Calculated properties

As measured, VB2 (P6/mmm) has a formation enthalpy of -48.7 kcal/mol, or -0.704 eV/atom (298 K). According to hybrid DFT (HSE06), hexagonal VB2 (remark: doubtful: it includes the strain energy of another functional's geometry) has a formation enthalpy of -0.8 eV per atom.
At the PET-OMat-S (machine-learned potential) level, C1 Hf3 N3 Ta1 (P3m1, No. 156) shows a formation enthalpy of -1.4 eV per atom.
According to TPSS, Br3 F1 I4 (Imm2, No. 44) (remark: doubtful: it includes the strain energy of another functional's geometry) has a formation enthalpy of -0.3 eV per atom.
At the hybrid DFT (HSE06) level, CuAlSnSe4 (I-4) shows a formation enthalpy of -0.6 eV per atom.
According to RPA@r2SCAN, Au2 Ba1 Se2 Sn1 Te2 (C2, No. 5) has a formation enthalpy of -0.7 eV per atom.
At the PET-OMAD-S+D3(BJ) (machine-learned potential) level, Sb3GaSeS3Te2 (Cm) (remark: doubtful: this method may have relaxed the cell to another structure than the given one) shows a formation enthalpy of -0.3 eV per atom.
At the HSE06+D3(BJ) level, Pt1 S4 Se4 Sn3 (P3m1, No. 156) shows a formation enthalpy of -0.5 eV per atom.
At the DFT (r2SCAN) level, ScRhSi (P-62m) shows a formation enthalpy of -1.1 eV per atom.
According to rev-vdW-DF2, Au4Ag2ZnCd (I4/mmm) (remark: doubtful: it includes the strain energy of another functional's geometry) has a formation enthalpy of -0.1 eV per atom.
At the DFT (r2SCAN) level, Si2 Ta3 (P4/mbm, No. 127) shows a formation enthalpy of -0.6 eV per atom.
According to r2SCAN+D3(BJ), At3 Br1 N4 Ti4 (Fmm2, No. 42) has a formation enthalpy of -1.5 eV per atom.
At the r2SCAN+rVV10 level, Ir2Al3 (P-3m1) shows a formation enthalpy of -0.8 eV per atom.